First-principles data

compound, symmetry, method, remark, electronic density of states near the Fermi level (within about 0.2 eV) [states/eV per atom]
V2Mn3CoGe2, R3m, LDA, "doubtful: the average over energy may be far from the value at the Fermi level itself, and can even change the other way", 0.356